crystal; system; functional; d(H–N) of the new bond in the product [Å]
bare TiN(100) slab; "reaction Et2S → C4H9S* + H* (by C-H scission, with the H going to the surface's N; Et2S = diethyl sulfide), 1.16 nm² cell"; r²SCAN+rVV10; 1.04